First-principles data

| Crystal | Case | Method | Remark | Result |
|---|---|---|---|---|
| polar orthorhombic (Pca21) ZrO2 with Gd on 6.25% of the cation sites and compensating vacancies on 1.56% of the O sites | (111) film at +2% biaxial strain, one quasi-random Zr30Gd2O63 cell, uniform polarization reversal with the polar and spacer layers swapping roles | r²SCAN | not checked against measurements | switching barrier 9.7 meV per formula unit; energy of the reversed state relative to the start, with the dopants left in place -5.6 meV per formula unit; spontaneous polarization (half the charge switched along c) 39.6 μC/cm² |
| aqueous [Ti(C6H4NO2)(OH)3(H2O)] | distorted octahedral, singlet, ligand bound by 1 carboxyl O and 1 ring N; ligand, in any protonation state: picolinate | ωB97M-V/SMD//B3LYP-D4 with no outer waters | - | intrinsic atomic orbital charge on Ti 1.48 e; intrinsic atomic orbital charge on the picolinate ligand -0.48 e; intrinsic atomic orbital charge on the water ligand 0.14 e; mean intrinsic atomic orbital charge per hydroxide ligand -0.38 e; intrinsic atomic orbital charge on the most positive H 0.431 e |